According to r²SCAN, decohesion at a (111) layer of yttrium atoms substituting for iridium in Ir (No. 225) (3.91 Y per nm² or 1 per 4 primitive cells of the plane, neutral cell, cut between atomic planes 2.22 Å apart) has a traction (at a rigid opening of 0.25 Å) of 30.9 GPa, a traction (at a rigid opening of 0.45 Å) of 36.4 GPa, a traction (at a rigid opening of 0.65 Å) of 34.3 GPa, a traction (at a rigid opening of 0.9 Å) of 27.9 GPa, a traction (at a rigid opening of 1.4 Å) of 15.0 GPa and a traction (at a rigid opening of 2.2 Å) of 4.60 GPa.
At the ωB97M-V/C-PCM//B3LYP-D4 level, the aqueous cleavage of the B-O bond of B(OH)2-OSi(OH)3 (a cluster model of borosilicate glass) by H3PO4 (6 further explicit waters, etchant at 1 mol/L, an alternative to the lowest path found, associative path) (remark: this method missed its lab check) shows a Gibbs energy barrier at 25 °C (largest rise from the reactants or any minimum reached first) of 74.2 kJ/mol.
At the r²SCAN level, Cr at the Σ11 (113)[1-10] symmetric tilt grain boundary in bcc Mo (substituting for Mo 2.3 Å from the boundary plane, one solute atom per 0.99 nm²) (remark: this method missed its lab check) shows a segregation energy from a substitutional site in bulk Mo (negative if bound) of -0.19 eV.
According to HSE, a Si–Sb defect pair (Si_i–Sb_Si) in diamond cubic Si (No. 227) (net spin 0 μB at charge +1 and 1 μB at charge 0, in a metastable form at charge +1 and 0) (remark: such energies were too low in their lab check) has a vertical emission energy if radiative (electron capture at charge +1) of 0.17 eV, a vertical photoionization energy (electron release from charge 0) of 0.30 eV, a vertical emission energy if radiative (hole capture at charge 0) of 0.84 eV and a vertical photoionization energy (hole release from charge +1) of 0.97 eV.
According to PBE0-D3(BJ)//ωB97X-D3(BJ), gaseous Ni(HCOO)(acac) (acac: acetylacetonate) (remark: the singlet is spin-contaminated, so the true gap may be twice this; a ground state's spin is unsure) has an energy of the singlet relative to the triplet of 5.9 kJ/mol.
According to r²SCAN, an O atom (bonded to 1 In and 2 Ga; 2.98 Å from the defect) at an O vacancy holding one H (charge +1; as H on metal; the missing O was bonded to 1 In, 1 Ga and 1 Zn; nearest metals Ga at 1.9 Å, In at 2.2 Å, Zn at 2.2 Å, Ga at 3.4 Å and Ga at 3.6 Å) in amorphous multicomponent oxide with In, Ga and Zn cations in a mole ratio of 1:4:1 (remark: such values missed their lab check; a learned potential made the glass) has a quadrupole coupling C_Q of ¹⁷O of 5.27 MHz and a field-gradient asymmetry η of 0.75.
At the ωB97M-V//ωB97X-D3(BJ) level, gaseous Ru(acac)2(cod) (name: bis(acetylacetonato)(1,5-cyclooctadiene)ruthenium) shows a change in the cation's energy on relaxing from the neutral's geometry of -0.44 eV.
According to TASK on r2SCAN geometries, N-doped CdTe (F-43m, 4.5×10²⁰ cm⁻³, 3.12% of Te sites substituted) (periodic array of neutral dopants, at the undoped r2SCAN+rVV10 lattice, no spin-orbit coupling) (remark: the same calculation in HSE06 missed its lab check) has a rise of the absorption edge of -0.033 eV, an optical effective mass of the holes of 0.663 m_e and a unscreened plasma energy of 0.969 eV.